| Crystal | Symmetry | Functional | Remark | Energy of mixing from TiSe and ZrSe in the Pnma structure [meV/atom] |
|---|---|---|---|---|
| monoclinic ordered Zr0.625Ti0.375Se | Cm | LDA | doubtful: it includes the strain energy of another functional's geometry | 35.41 |